Calculated properties

## film of Cu(100) on CaTiO$_{3}$(010)
r²SCAN+rVV10 results
remark: this method failed a lab check: work of separation
work per unit area to separate the interface into two free surfaces: 1.13 J m-2

## film of In(101) on K$_{3}$Sb(0001)
r²SCAN+rVV10 results
d$_{min}$ (film–substrate): 2.90 Å
interface dipole: 2.36 eV

## film of SrF$_{2}$(111) on HfS$_{2}$(0001)
r²SCAN+rVV10 results
work per unit area to separate the interface into two free surfaces: 0.234 J m-2
d$_{min}$ (film–substrate): 2.97 Å
interface dipole: 0.247 eV

## film of Cr(110) on cubic CdS(110)
r²SCAN+rVV10 results
remark: this method failed a lab check: work of separation
work per unit area to separate the interface into two free surfaces: 2.20 J m-2

## interface of InGaAs (75% In) with AlAsSb (87.5% Sb) (substrate: InAs(110))
HSE06 with spin–orbit coupling results
CBO (second layer relative to the first layer): 1.42 eV
VBO (first layer relative to the second layer): -0.103 eV
computed energy gap of the first layer: 0.174 eV
computed energy gap of the second layer: 1.49 eV

## In0.5Al0.125Ga0.375As/In0.375Al0.625As on InP(001)
HSE06 with spin–orbit coupling results
CBO (second layer relative to the first layer): 0.579 eV
VBO (first layer relative to the second layer): 0.207 eV
computed energy gap of the first layer: 0.825 eV
computed energy gap of the second layer: 1.61 eV

## interface of SiGe (15.625% Ge) with SiSn (3.125% Sn) (substrate: Si(110))
HSE06 with spin–orbit coupling results
CBO (second layer relative to the first layer): -0.0683 eV
VBO (first layer relative to the second layer): 0.0227 eV
computed energy gap of the first layer: 0.993 eV
computed energy gap of the second layer: 0.948 eV

## Fe6Si2N [I4/mmm]
r2SCAN results
mean atomic volume: 10.9 Å³/atom

## film of BeO(11$\bar{2}$0) on trigonal SiO$_{2}$(10$\bar{1}$1), coincidence cell 2
r²SCAN+rVV10 results
d$_{min}$ (film–substrate): 1.50 Å

## FeTi/amorphous Al$_{2}$O$_{3}$
r2SCAN results
remark: a learned potential made the glass
work function of the metal surface exposed by separating the interface: 3.32 eV
unrelaxed interfacial separation energy per unit area: 3.14 J m-2

## 1L-PtTeS/1L-Mo$_{0.25}$W$_{0.75}$S$_{2}$
r²SCAN+rVV10 results
interlayer adhesion energy: 16.6 meV/Å²
interlayer distance: 3.31 Å
interface dipole: 0.136 eV

## Ti(10$\bar{1}$0)/AgInO$_{2}$(01$\bar{1}$2) interface
r²SCAN+rVV10 with HSE06 band edges results
remark: this method failed a lab check: a barrier's change between two metals on one substrate
barrier height Φ$_{Bn}$: -0.415 eV
barrier height Φ$_{Bp}$: 2.03 eV

## 1L-PtTeSe/1L-MoSSe
r²SCAN+rVV10 results
interlayer adhesion energy: 16.3 meV/Å²
interlayer distance: 3.46 Å
interface dipole: 0.124 eV

## Fm-3m LaS(100) on Pm-3m ScPt3(111)
r²SCAN+rVV10 results
work per unit area to separate the interface into two free surfaces: 2.38 J m-2
d$_{min}$ (film–substrate): 2.73 Å
Φ(film) − Φ(substrate): -2.95 eV

## Mo$_{3}$N$_{2}$ [R$\bar{3}$c, no. 167]
rev-vdW-DF2 results
computed energy gap: 0.00 eV

## single-layer GaSe supported on Cu(111)
r²SCAN+rVV10 with HSE06 band edges results
remark: this method failed a lab check: a barrier's change between two contacts, against spectra
barrier height Φ$_{Bn}$: 0.687 eV
barrier height Φ$_{Bp}$: 2.30 eV

## Fm-3m MgS(100) on Cmce Ta3I7(001)
r²SCAN+rVV10 results
work per unit area to separate the interface into two free surfaces: 0.196 J m-2
d$_{min}$ (film–substrate): 3.10 Å
interface dipole: 0.359 eV

## Si(110)/Sr$_{3}$V$_{2}$O$_{8}$(01$\bar{1}$2) heterojunction
r²SCAN+rVV10 with HSE06 band edges results
VBO (film relative to the substrate): 3.90 eV
CBO (film relative to the substrate): -0.217 eV

## Au(111)/LaAlO$_{3}$(10$\bar{1}$0) interface
r²SCAN+rVV10 results
remark: this method failed a lab check: a work of adhesion's change between two substrates
reversible work per unit area to separate the interface into two free surfaces: 0.790 J m-2
work of adhesion (limited to the metal's work of cohesion): 0.785 J m-2
angle of contact: 111 °

## P63/mmc Sr(0001) on P63/mmc La(0001)
r²SCAN+rVV10 results
work per unit area to separate the interface into two free surfaces: 1.12 J m-2
d$_{min}$ (film–substrate): 3.67 Å
Φ(film) − Φ(substrate): -0.524 eV

## film of In(110) on Sr$_{4}$As$_{2}$O(001)
r²SCAN+rVV10 results
d$_{min}$ (film–substrate): 2.81 Å
interface dipole: 1.60 eV

## Pnma BeAl2O4(100) on Pnma AlO2H(100)
r²SCAN+rVV10 with HSE06 band edges results
VBO (film relative to the substrate): 0.933 eV
CBO (film relative to the substrate): 1.49 eV

## Al$_{3}$GaV$_{6}$Ta$_{2}$Ti$_{2}$C$_{6}$ [P$\bar{6}$m2, no. 187]
r2SCAN results
bulk modulus K: 197 GPa

## P63mc GaN(11-20) on Pcca BiGaO3(001)
r²SCAN+rVV10 with HSE06 band edges results
VBO (film relative to the substrate): 0.397 eV
CBO (film relative to the substrate): 0.656 eV